DFT results

formula, symmetry, system, method, remark, result
MoS2, -, "sheet, +1% uniaxial strain in its plane, at right angles to a shortest lattice vector", DFT (PBE), -, mean distance to the nearest neighbour 2.412 Å; height between the outermost atoms 3.117 Å; shortest distance from S to its first shell of neighbours 2.412 Å; longest distance from S to its first shell of neighbours 2.421 Å; transverse strain in the plane -0.234 %
demicheleite-(Br) (BiSBr), "Pnma, no. 62", "+2% biaxial strain in (010), no Poisson relaxation", PBE+D3(BJ), -, mean distance to the nearest neighbour 2.763 Å; shortest distance from Bi to its first shell of neighbours 2.625 Å; longest distance from Bi to its first shell of neighbours 3.040 Å
In2NP, "P3m1, no. 156", shear strain of +4.5% between the [1-100] and [0001] directions, DFT (PBE), -, mean distance to the nearest neighbour 2.294 Å; shortest distance from N to its first shell of neighbours 2.193 Å; longest distance from N to its first shell of neighbours 2.323 Å
Ba2TiSnO6, "P4/mmm, no. 123", "+1.5% uniaxial deformation along [100], cell otherwise fixed", DFT (PBEsol), -, mean distance to the nearest neighbour 2.172 Å; shortest distance from Ti to its first shell of neighbours 1.946 Å; longest distance from Ti to its first shell of neighbours 2.064 Å
SnSF2, "P4/mmm, no. 123", -, r2SCAN meta-GGA, doubtful, mean distance to the nearest neighbour 2.156 Å; lattice constant a 4.165 Å; mean distance from the Sn site to its 4 nearest neighbours 2.082 Å
HfZr3Mo2N6, P-3m1, "+1% biaxial strain in the (11-20) plane, other dimensions held", DFT (PBEsol), -, mean distance to the nearest neighbour 2.244 Å; shortest distance from Zr to its first shell of neighbours 2.309 Å; longest distance from Zr to its first shell of neighbours 2.332 Å
Al3NAsSb, "P3m1, no. 156", constrained to the Ga3NAsSb lattice, DFT (PBEsol), -, mean distance to the nearest neighbour 2.243 Å
AuInSe2, "P3m1, no. 156", constrained to the AuInS2 lattice, DFT (PBEsol), -, mean distance to the nearest neighbour 2.483 Å; mean distance from the Se site to its 4 nearest neighbours 2.523 Å